- Ca2AgMg (Amm2): r2SCAN calculated band gap 0.00 eV
- TaRuIrAl (Pmmm): PBEsol wavenumber of the lowest-lying optical phonon at the Brillouin zone centre (negative if imaginary) 87.84 cm⁻¹
- Ga₃AlP₃Sb (Amm2), in the Ga₃AlP₃As lattice: HSE06 calculated E_g^dir 1.053 eV
- Ca2PtAuP2 (P-6m2), +3% biaxial strain in the (001) plane: SevenNet-0 (machine-learned potential) strain energy E_s 7.093 meV per atom, average in-plane stress (σ_xx + σ_yy)/2 (tensile > 0) 1.822 GPa
- Au8SF6 (R-3): r2SCAN wavenumber of the lowest-lying optical phonon at the Brillouin zone centre (negative if imaginary) 15.41 cm⁻¹
- B2 PdAl (Pm-3m): HSE06 near-Fermi-level density of states (DOS, window half-width ≈ 0.2 eV) 0.258 states/eV per atom, ⟨v_F⟩ 12.04 10⁵ m/s
- K2MgGeS4 (I-42m): r2SCAN (remark: doubtful) hole conductivity effective mass (directional harmonic mean) 1.496 m_0
- Zr₃NbPd₂ (P4/mmm): PBEsol wavenumber of the lowest-lying optical phonon at the Brillouin zone centre (negative if imaginary) 68.70 cm⁻¹